Calculated properties

With DFT (PBEsol), we obtain for triclinic NaInO4H4 (P1, #1) a largest longitudinal piezoelectric stress coefficient e of 0.70 C/m² and a largest coupling k² of a plate's longitudinal thickness vibration of 7.0 %.

With the Bethe-Salpeter equation (on r2SCAN's bands), we obtain for monoclinic Sb2O3 (C2/m, #12) a binding energy of the lowest singlet exciton by the Bethe-Salpeter equation of 0.342 eV, a height of the first bright exciton above the lowest singlet of 34 meV and a separation of the lowest singlet from the first that isn't dark of 34 meV.

Calculations on monoclinic Na3SbO4 (P2/c, #13) with HSE06 hybrid DFT yield a computed band gap of 4.15 eV.

Calculations on rhombohedral SnNb4HfC4 (R3m, #160) with r2SCAN meta-GGA yield a volume of 13.3 Å³/atom.